Computed values

[PBEsol] Sc2BiSe (R-3m): atomic volume = 22.7 Å3/atom